We ran r²SCAN on the LaMnCuP2(105) surface (space group I-4m2, tetragonal) and found that its surface energy per unit area is 0.93 J m-2.

When the TaPt4(110) surface (space group I4/m, tetragonal) is calculated with r²SCAN, the surface energy per unit area is 2.16 J m-2.

We ran r²SCAN on the CuHg2BS4(120) surface (space group Pmn21, orthorhombic) and found that its surface energy per unit area is 0.22 J m-2.

We ran r²SCAN on the BaCuSeF(100) surface (space group P4/nmm, tetragonal) and found that its surface energy per unit area is 0.51 J m-2.

We ran r²SCAN on the CsCl-type TmIr(211) surface and found that its surface energy per unit area is 1.89 J m-2.

When the Ga2AsS(103) surface (space group P4/mmm, tetragonal) is calculated with r²SCAN, the surface energy per unit area is 0.33 J m-2.

We ran r²SCAN on the (10-10) surface of Ti3PtC2 (space group P63/mmc) and found that its surface energy per unit area is 2.03 J m-2.

When the Ba4H6O(201) surface (space group P42/nmc, tetragonal) is calculated with r²SCAN, the surface energy per unit area is 0.32 J m-2.